formula	symmetry	functional	result
Ba2InIrO6	Fm-3m	DFT (r2SCAN)	dip position in the reflection spectrum 540 nm; reflectance R(λ_dip) 19 %
AgMnO3	No. 65	r2SCAN+U	average atomic basin volume of silver from Bader analysis 14.8 Å^3; average atomic basin volume of manganese from Bader analysis 6.9 Å^3; average atomic basin volume of oxygen from Bader analysis 10.9 Å^3
Cs7Ca4(N3)15	No. 2	hybrid DFT (HSE06)	theoretical direct gap E_g^dir 5.33 eV; theoretical band gap including spin-orbit coupling 5.29 eV
SrPd9Sb2	I41/amd	DFT (r2SCAN)	Drude plasma energy ħΩ_p 3.10 eV; r.m.s. Fermi speed 4.07 ×10⁵ m/s; λ × ρ_0 23.2 ×10⁻¹⁶ Ω m²; minimum unscreened plasma frequency 2.51 eV; plasma frequency along the direction where it is highest 4.02 eV; ρλ product along the best axis 14.8 ×10⁻¹⁶ Ω m²
Cs2Cd2Te2S	No. 12	r2SCAN+rVV10	elastic constant C46 1.1 GPa
AgPbInF6	No. 102	r2SCAN shifted to the HSE06 gap	n_o(589 nm) 1.62; refractive index n in the crystallographic c direction at λ = 589 nm 1.65
La2AuGe	No. 11	DFT (r2SCAN)	shear modulus μ 22.4 GPa; tensile modulus 60.3 GPa; Poisson's ratio (μ) 0.34; crystallographic density D_x 8.14 g/cc; inverse volume compressibility 64.3 GPa; universal elastic anisotropy index 1.2
Sr2Pd5In4	No. 69	DFT (r2SCAN)	hyperbolic spectral bandwidth Δ(ħω) 0.00 eV; mean imaginary dielectric constant ε₂ due to interband transitions at wavelengths of 800 to 2500 nm 42
Cu2SnS3	Cmc21	DFT (r2SCAN)	average Bader charge of Cu 0.54 e; average Bader charge of Sn 1.48 e; average Bader charge of S -0.86 e
Sb2P5O16	No. 7	hybrid DFT (HSE06)	theoretical direct gap E_g^dir 2.17 eV; theoretical band gap including spin-orbit coupling 1.41 eV
beta-K2SO4-type rubidium zinc bromide	-	r2SCAN+rVV10	energy separation between the two highest valence bands 0.00 eV
K3PaNp2O9	P-3m1	r2SCAN shifted to the HSE06 gap	static index of refraction (electronic only) 2.02; high-frequency relative permittivity 4.09; refractive index at 589 nm 2.08; long-wavelength Δn 0.018; birefringence at 589 nm 0.023; Abbe number 21